Relaxed structures from a DFT study of Ti on In's site in InAl3P4 (P-43m)

They can include metastable forms and reference structures, such as a clean host or a free molecule. Learned potentials proposed many of the starting structures, and made any amorphous part.

A periodic cell (Al18In5P24Ti, net moment 1 μB), relaxed in DD-RSH-CAM:
48
Lattice="-5.5794 -5.5794 5.5794 -5.5794 5.5794 5.5794 -5.5794 0 -11.1589" pbc="T T T"
Al -8.349 0.009 -8.386
P -7.025 1.456 -7.034
P -9.745 4.146 -6.98
Al -8.362 -2.78 -5.595
In -5.567 0.001 -5.578
Al -8.366 2.788 -5.577
P -9.74 -4.139 -4.185
P -7.031 -1.453 -4.13
P -9.697 1.449 -4.123
Al -11.163 -2.79 -2.801
Al -8.363 -0.003 -2.791
Al -2.772 0.001 -2.772
Al -11.15 2.797 -2.803
P -7.046 -4.124 -1.473
P -9.697 -1.462 -1.465
P -4.125 -1.456 -1.459
P -12.61 1.463 -1.468
P -7.032 1.454 -1.453
P -9.697 4.127 -1.463
Al -8.367 -2.792 -0.003
In -11.157 -0.002 -0.016
In -5.577 -0.002 0.005
Al -8.367 2.793 -0.002
P -9.704 1.454 1.448
P -9.689 -4.123 1.466
P -12.609 -1.453 1.452
P -7.036 -1.459 1.457
P -4.128 1.463 1.463
P -7.036 4.13 1.454
Al -11.157 -2.79 2.789
Al -5.575 -2.792 2.793
Al -13.963 0.001 2.765
Al -8.372 -0.002 2.784
Al -11.159 2.79 2.782
Al -5.587 2.799 2.798
P -9.702 -1.456 4.12
P -4.11 -1.446 4.105
P -7.038 1.449 4.119
P -6.997 -4.14 4.181
Ti -5.581 -5.573 5.58
Al -8.373 -2.78 5.591
In -11.164 0 5.567
In -5.575 0.001 5.575
Al -8.37 2.786 5.571
P -7.045 -1.44 7.045
P -9.711 1.454 7.029
P -6.995 4.145 6.978
Al -8.388 0.009 8.381

A periodic cell (Al18In5P24Ti, charge -1, net moment 2 μB), relaxed in DD-RSH-CAM:
48
Lattice="-5.5794 -5.5794 5.5794 -5.5794 5.5794 5.5794 -5.5794 0 -11.1589" pbc="T T T"
P -7.032 1.452 -7.047
Al -8.383 -2.799 -5.566
In -5.571 -0.001 -5.601
Al -8.383 2.796 -5.613
P -9.711 -4.131 -4.136
P -7.029 -1.449 -4.131
P -9.696 1.462 -4.123
Al -11.143 -2.801 -2.811
Al -5.58 -2.78 -2.786
Al -13.956 -0.02 -2.777
Al -8.367 0.003 -2.795
Al -2.775 0.025 -2.784
Al -11.184 2.796 -2.806
P -7.035 -4.117 -1.452
P -4.104 -1.463 -1.464
P -9.706 -1.449 -1.46
P -12.617 1.455 -1.451
P -7.031 1.464 -1.463
P -9.694 4.114 -1.473
Al -8.368 -2.776 -0.003
In -11.168 -0.003 0.003
In -5.565 -0.003 -0.013
Al -8.367 2.797 -0.002
P -9.703 -4.118 1.445
P -4.119 1.455 1.445
P -12.631 -1.462 1.456
P -7.03 -1.446 1.453
P -9.705 1.462 1.457
P -7.037 4.117 1.465
Al -11.157 -2.778 2.779
Al -5.594 -2.799 2.804
Al -13.96 0.026 2.775
Al -8.369 0.003 2.79
Al -2.779 -0.019 2.772
Al -5.552 2.795 2.801
P -7.026 -4.133 4.129
P -9.704 -1.452 4.126
P -4.121 -1.453 4.121
P -7.04 1.462 4.119
Ti -5.579 -5.572 5.578
Al -8.349 -2.8 5.561
In -11.16 0.001 5.589
In -5.576 0.003 5.574
Al -8.356 2.794 5.608
P -7.032 -1.45 7.031
P -9.705 1.451 7.045
P -7.023 4.135 7.021
P -9.717 -1.442 9.712

A periodic cell (Al18In5P24Ti, charge -3), relaxed in DD-RSH-CAM:
48
Lattice="-5.5794 -5.5794 5.5794 -5.5794 5.5794 5.5794 -5.5794 0 -11.1589" pbc="T T T"
Al -8.342 0.014 -8.367
P -9.696 -1.452 -7.033
P -7.012 1.474 -7.035
Al -8.394 -2.788 -5.56
In -11.133 0.022 -5.563
In -5.557 -0.021 -5.584
Al -8.384 2.83 -5.619
Ti -11.126 5.566 -5.541
P -9.709 -4.144 -4.139
P -12.607 -1.445 -4.126
P -7.038 -1.434 -4.124
P -9.688 1.49 -4.117
Al -11.132 -2.79 -2.826
Al -5.567 -2.745 -2.785
Al -13.939 0.008 -2.755
Al -8.367 -0.006 -2.788
Al -2.775 0.056 -2.78
Al -11.183 2.835 -2.818
P -7.024 -4.102 -1.458
P -9.698 -1.444 -1.457
P -4.104 -1.444 -1.456
P -7.018 1.472 -1.455
P -9.686 4.129 -1.475
P -12.603 1.485 -1.445
Al -8.345 -2.746 0.004
In -11.156 -0.019 0.007
In -5.569 0.016 0.005
Al -8.356 2.824 0.005
P -9.693 -4.098 1.442
P -1.45 -1.411 1.424
P -12.617 -1.458 1.462
P -7.011 -1.454 1.477
P -9.697 1.478 1.454
P -4.118 1.457 1.475
P -7.032 4.138 1.466
Al -5.583 -2.851 2.842
Al -11.135 -2.754 2.793
Al -13.947 0.007 2.77
Al -8.365 0.025 2.786
Al -5.562 2.78 2.812
P -9.681 -1.45 4.137
P -7.043 1.465 4.142
P -6.993 -4.178 4.187
Al -8.333 -2.839 5.579
In -11.151 0.025 5.581
Al -8.366 2.778 5.612
P -9.691 1.448 7.063
P -9.731 -1.414 9.713

A periodic cell (Al18In5P24Ti, charge -3, net moment 2 μB), relaxed in DD-RSH-CAM:
48
Lattice="-5.5794 -5.5794 5.5794 -5.5794 5.5794 5.5794 -5.5794 0 -11.1589" pbc="T T T"
Al -8.345 -0.019 -8.372
P -7.028 1.469 -7.043
Al -8.389 -2.775 -5.566
In -11.14 -0.01 -5.569
In -5.576 -0.019 -5.606
Al -8.388 2.833 -5.619
Ti -11.139 5.573 -5.556
P -9.702 -4.117 -4.131
P -7.03 -1.445 -4.123
P -9.699 1.483 -4.13
Al -11.14 -2.777 -2.819
Al -5.576 -2.784 -2.778
Al -13.942 -0.021 -2.762
Al -8.387 -0.01 -2.81
Al -2.784 0.051 -2.791
Al -11.186 2.831 -2.813
P -7.045 -4.121 -1.459
P -9.699 -1.452 -1.453
P -4.109 -1.458 -1.466
P -7.042 1.461 -1.473
P -9.684 4.112 -1.469
P -12.609 1.47 -1.449
Al -8.353 -2.777 0.008
In -11.172 -0.023 0
In -5.569 0.026 -0.018
Al -8.357 2.789 0.007
P -9.714 -4.117 1.433
P -1.467 -1.444 1.435
P -12.625 -1.466 1.465
P -7.017 -1.442 1.453
P -4.116 1.446 1.462
P -9.712 1.464 1.451
P -7.035 4.128 1.457
Al -11.144 -2.784 2.792
Al -5.601 -2.839 2.804
Al -13.972 0.006 2.76
Al -8.369 0.028 2.784
Al -5.568 2.775 2.793
P -7.016 -4.162 4.141
P -4.128 -1.461 4.112
P -9.698 -1.449 4.129
P -7.034 1.451 4.131
Al -8.353 -2.838 5.555
In -11.158 0.029 5.58
Al -8.367 2.772 5.597
P -7.042 -1.459 7.024
P -9.694 1.441 7.053
P -9.729 -1.438 9.69
